Computed values

Formula & Space group & System & Theory & Remark & Result \\
\hline
hexagonal La2O3 & P-3m1 & Al on La's site next to Al on La's site, charge 0, Ci but nearly C2h symmetry, local vibrational mode: the 7th highest of 7 & r²SCAN & may lie within the host's longitudinal optical band & share of the mode's kinetic energy (on an O 1.81 Å from the defect's Al, the higher in share of 2 such) 0.17; share of the mode's kinetic energy (on an O 1.81 Å from the defect's Al, the lower in share of 2 such) 0.17; share of the mode's kinetic energy (on one of the defect's two Al) 0.17; share of the mode's kinetic energy (on the other of the defect's two Al) 0.17 \\
zinc-blende GaAs & F-43m & Mg on Ga's site next to interstitial Li, charge 0, C2v symmetry, local vibrational mode: the 5th highest of 6, shared by the defect's Mg and Li & r²SCAN & - & share of the mode's kinetic energy (on the defect's Mg) 0.60; share of the mode's kinetic energy (on the defect's Li) 0.15; share of the mode's kinetic energy (on an As 2.51 Å from the defect's Mg, the higher in share of 2 such) 0.07; share of the mode's kinetic energy (on an As 2.51 Å from the defect's Mg, the lower in share of 2 such) 0.07; share of the mode's kinetic energy (on an As 2.49 Å from the defect's Li) 0.03; share of the mode's kinetic energy (on an As 2.48 Å from the defect's Li) 0.03 \\
wurtzite gallium nitride & P6$_{3}$mc & Al–N complex (Al$_{Ga}$–N$_{i}$), charge +2, C1 symmetry, local vibrational mode: the 3rd highest of 8 & r²SCAN & may lie within the host's longitudinal optical band & share of the mode's kinetic energy (on an N 1.85 Å from the defect's Al) 0.28; share of the mode's kinetic energy (on an N 1.86 Å from the defect's Al) 0.24; share of the mode's kinetic energy (on the defect's Al) 0.21; share of the mode's kinetic energy (on an N 1.84 Å from the defect's Al) 0.06; angle of the motion from the c axis (for the defect's Al) 88 degrees \\
cubic indium phosphide & F-43m & C–P complex (C$_{P}$–P$_{In}$), charge +1, C3v symmetry, local vibrational mode: the 4th highest of 8 found about its light atoms, mostly of atoms other than the defect's P and C, in a phonon gap & r²SCAN & further local modes may be missing & share of the mode's kinetic energy (on a P 2.33 Å from the defect's P, the highest in share of 3 such) 0.27; share of the mode's kinetic energy (on a P 2.33 Å from the defect's P, the 2nd highest in share of 3 such) 0.23; share of the mode's kinetic energy (on a P 2.33 Å from the defect's P, the 3rd highest in share of 3 such) 0.19 \\
α-quartz GeO2 & P3121 & F on O's site next to Si on Ge's site, charge +1, C1 symmetry, local vibrational mode: the 9th highest of 9, in a phonon gap & r²SCAN & may lie within the host's longitudinal optical band & share of the mode's kinetic energy (on an O 1.62 Å from the defect's Si, the 3rd highest in share of 3 such) 0.03; share of the mode's kinetic energy (on a nearby Ge, the 3rd highest in share of 3 such) 0.03 \\
4H-silicon carbide & P6$_{3}$mc & Sc–O complex (Sc$_{Si}$–O$_{i}$), 4H polytype, charge +1, C1 but nearly Cs symmetry, local vibrational mode: the highest of 2, mainly a stretch of C-O & r²SCAN & the ground state's spin is unsure & share of the mode's kinetic energy (on a C 1.37 Å from the defect's O) 0.54; share of the mode's kinetic energy (on the defect's O) 0.43; angle of the motion from the c axis (for the defect's O) 81 degrees \\
ordered Hf$_{0.5}$Zr$_{0.5}$O$_{2}$ & Pc & Al–C complex (Al$_{Zr}$–C$_{O}$), polar orthorhombic phase, Hf and Zr in alternate (001) planes, charge +3, at a 3-fold site of O, C1 symmetry, local vibrational mode: the 3rd highest of 3 & r²SCAN & may lie within the host's longitudinal optical band & share of the mode's kinetic energy (on an O 1.31 Å from the defect's C) 0.37; share of the mode's kinetic energy (on an O 1.29 Å from the defect's C) 0.35; share of the mode's kinetic energy (on the defect's C) 0.17; share of the mode's kinetic energy (on the defect's Al) 0.05 \\